Simulation summary

[DFT-PBE] NaCuH2O2 in C2, no. 5: V/N = 12.0 Å³ per atom
[MACE-MPA-0 (machine-learned potential)] LuCoGa5 in P4/mmm, no. 123: V/N = 16.9 Å³ per atom